DFT results

Cs2PdF6 in Fm-3m was studied in r2SCAN shifted to the HSE06 gap, where its refractive index at long wavelengths equals 1.58, its electronic permittivity equals 2.51, its refractive index at 589 nm equals 1.60, its Abbe number equals 40, its onset of direct absorption at 1 per μm equals 6.09 eV and its calculated onset above band gap equals 1.53 eV.
Tb$_{2}$O$_{2}$Se in P$\bar{3}$m1 was studied in r2SCAN shifted to the HSE06 gap, where its refractive index at long wavelengths equals 2.25, its electronic permittivity equals 5.06, its refractive index at 589 nm equals 2.32, its birefringence at long wavelengths equals 0.035, its birefringence at 589 nm equals 0.035 and its Abbe number equals 24.
FrNb(AsO$_{4}$)$_{2}$ in C2/m was studied in r2SCAN shifted to the HSE06 gap, where its refractive index at long wavelengths equals 1.77, its electronic permittivity equals 3.13, its refractive index at 589 nm equals 1.81, its birefringence at long wavelengths equals 0.027, its birefringence at 589 nm equals 0.029 and its Abbe number equals 29.
Within r2SCAN+rVV10 shifted to the HSE06 gap, (NO2)TaF6 in Cmmm is found to have a refractive index at long wavelengths of 1.56, an electronic permittivity of 2.44, a refractive index at 589 nm of 1.58, a birefringence at long wavelengths of 0.237, a birefringence at 589 nm of 0.247 and a Abbe number of 59.
Ba3Sc2O5Se in P4/mmm was studied in r2SCAN shifted to the HSE06 gap, where its refractive index at long wavelengths equals 2.12, its electronic permittivity equals 4.47, its refractive index at 589 nm equals 2.18, its birefringence at long wavelengths equals 0.037, its birefringence at 589 nm equals 0.047 and its Abbe number equals 23.
Sr$_{3}$BiV$_{3}$O$_{12}$ in C2/m was studied in r2SCAN shifted to the HSE06 gap + spin-orbit coupling, where its refractive index at long wavelengths equals 2.09, its electronic permittivity equals 4.36, its refractive index at 589 nm equals 2.16, its birefringence at long wavelengths equals 0.051, its birefringence at 589 nm equals 0.047 and its Abbe number equals 21.
Within r2SCAN+U+rVV10 shifted to the HSE06 gap, Tl$_{2}$MoI$_{4}$Cl$_{2}$ in P$\bar{1}$ is found to have a refractive index at long wavelengths of 2.91, an electronic permittivity of 8.47, a refractive index at 589 nm of 2.17, a birefringence at long wavelengths of 1.184, a birefringence at 589 nm of 1.402 and an onset of direct absorption at 1 per μm of 0.65 eV.
RbCuThTe$_{3}$ in Cmcm was studied in r2SCAN+rVV10 shifted to the HSE06 gap, where its refractive index at long wavelengths equals 2.67, its electronic permittivity equals 7.16, its refractive index at 589 nm equals 3.08, its birefringence at long wavelengths equals 0.272, its birefringence at 589 nm equals 0.375 and its onset of direct absorption at 1 per μm equals 2.16 eV.